DFT results

Si–C–H glass (31 at.% Si, 35 at.% C and 34 at.% H, ρ = 2.326 g/cm³)
functional: r²SCAN+rVV10
remark: a learned potential made the glass
harmonic heat capacity (100 K): 0.189 J/(g K)
harmonic heat capacity (150 K): 0.366 J/(g K)
harmonic heat capacity (200 K): 0.544 J/(g K)
harmonic heat capacity (250 K): 0.712 J/(g K)
harmonic heat capacity (300 K): 0.860 J/(g K)
harmonic heat capacity (400 K): 1.09 J/(g K)

B18Cr20Fe62 glass
functional: r2SCAN meta-GGA
remark: a learned potential made the glass
harmonic heat capacity (100 K): 0.240 J/(g K)
harmonic heat capacity (150 K): 0.341 J/(g K)
harmonic heat capacity (200 K): 0.400 J/(g K)
harmonic heat capacity (250 K): 0.437 J/(g K)
harmonic heat capacity (300 K): 0.461 J/(g K)
harmonic heat capacity (400 K): 0.488 J/(g K)

Si–C–H glass (61 at.% Si, 5 at.% C and 34 at.% H, ρ = 2.059 g/cm³)
functional: r²SCAN+rVV10
remark: a learned potential made the glass; the alloy has partly unmixed
harmonic heat capacity (500 K): 1.05 J/(g K)
harmonic heat capacity (600 K): 1.10 J/(g K)

Zn0.74Mg0.15Zr0.11O1.11 glass
functional: r²SCAN+rVV10
remark: a learned potential made the glass
harmonic heat capacity (500 K): 0.602 J/(g K)
harmonic heat capacity (600 K): 0.618 J/(g K)